Calculated properties

Task: estimate the r2SCAN result for La₂FeGe₄ (space group Amm2).
Answer: G 44 GPa and Young's modulus 110 GPa

Q: What does r2SCAN+U give for Zn3Fe14O24 (space group Imm2)?
A: The G is 70 GPa and the Young's modulus is 185 GPa.

Task: estimate the r2SCAN result for Cs5BaMg6Mn6Bi12 (space group Pmmm).
Answer: G 12 GPa and Young's modulus 31 GPa

Task: estimate the r2SCAN result for CsRbO (space group R-3m).
Answer: G 5 GPa and Young's modulus 13 GPa

Q: What does r2SCAN give for MAX-phase V₂GaC?
A: The G is 133 GPa and the Young's modulus is 322 GPa.

Task: estimate the r2SCAN result for Li₃B₄O₆N (space group R3).
Answer: G 135 GPa and Young's modulus 331 GPa

Task: estimate the r2SCAN+rVV10 result for CsRbCu₄F₁₂ (space group Pmn2₁).
Answer: G 29 GPa and Young's modulus 70 GPa

Q: What does PBEsol give for FePtSi2 (space group Pmn21)?
A: The G is 100 GPa and the Young's modulus is 258 GPa.

Q: What does r2SCAN give for ZrFeSi (space group P-62m)?
A: The G is 92 GPa and the Young's modulus is 227 GPa.

Q: What does r2SCAN give for Ti₇CrGa₄ (space group P6₃/mmc)?
A: The G is 75 GPa and the Young's modulus is 185 GPa.

Q: What does LDA give for PdIn (space group Pm-3m)?
A: The G is 36 GPa and the Young's modulus is 100 GPa.

Q: What does r2SCAN+rVV10 give for Cd9Br16 (space group R-3)?
A: The G is 9 GPa and the Young's modulus is 25 GPa.

Q: What does r2SCAN give for TiWO4 (space group C2/m)?
A: The G is 109 GPa and the Young's modulus is 284 GPa.

Q: What does r2SCAN+rVV10 give for HgMn4Te4 (space group I4/mmm)?
A: The G is 12 GPa and the Young's modulus is 29 GPa.

Task: estimate the r2SCAN result for BiAuO₂ (space group C2/m).
Answer: G 18 GPa and Young's modulus 47 GPa

Task: estimate the r2SCAN result for ThVN₃ (space group Pm-3m).
Answer: G 130 GPa and Young's modulus 335 GPa

Q: What does r2SCAN give for V2SiS4 (space group Fd-3m)?
A: The G is 52 GPa and the Young's modulus is 132 GPa.

Q: What does r2SCAN+rVV10 give for TeO₂F₂ (space group P2₁/c)?
A: The G is 41 GPa and the Young's modulus is 97 GPa.

Task: estimate the PBEsol result for Ba₈Sc₂Cr₄Hf₅V₂As₂O₂₀ (space group P4/mmm).
Answer: G 81 GPa and Young's modulus 203 GPa

Q: What does r2SCAN+U give for zinc-blende CoO?
A: The G is 36 GPa and the Young's modulus is 100 GPa.
When CoO (Fm-3m) is measured, the shear modulus is 70 GPa. When CoO (cubic, Fm-3m) is measured, the Young's modulus is 186 GPa (polycrystal, 293 K, isotropic average from single-crystal data).

Task: estimate the r2SCAN+rVV10 result for InZr₃F₁₃ (space group P-3m1).
Answer: G 24 GPa and Young's modulus 61 GPa

Task: estimate the r2SCAN result for MgZr(BO₃)₂ (space group P312).
Answer: G 73 GPa and Young's modulus 188 GPa

Task: estimate the r2SCAN+U result for CoPd₂F₆ (space group P4₂/mnm).
Answer: G 22 GPa and Young's modulus 60 GPa

Task: estimate the r2SCAN result for TaMoFe4GaGe (space group P4/mmm).
Answer: G 92 GPa and Young's modulus 234 GPa

Task: estimate the r2SCAN result for α-Li₂O.
Answer: G 76 GPa and Young's modulus 177 GPa
Measurements on it find a Young's modulus of 140 GPa (ceramic).

Q: What does r2SCAN give for Co2Fe4O9 (space group P-3c1)?
A: The G is 97 GPa and the Young's modulus is 254 GPa.

Task: estimate the r2SCAN result for SrHf₂H₆ (space group P4/nmm).
Answer: G 24 GPa and Young's modulus 67 GPa

Task: estimate the r2SCAN result for Pd₂VSe₄ (space group Pbam).
Answer: G 21 GPa and Young's modulus 56 GPa

Q: What does r2SCAN give for TaVO5 (space group P4/n)?
A: The G is 56 GPa and the Young's modulus is 125 GPa.

Q: What does r2SCAN+U give for VSi(BO₃)₂ (space group R-3)?
A: The G is 123 GPa and the Young's modulus is 304 GPa.

Q: What does r2SCAN give for BaCaZr2O6 (space group R3)?
A: The G is 81 GPa and the Young's modulus is 205 GPa.

Task: estimate the r2SCAN result for MnHfN₂ (space group P3m1).
Answer: G 81 GPa and Young's modulus 211 GPa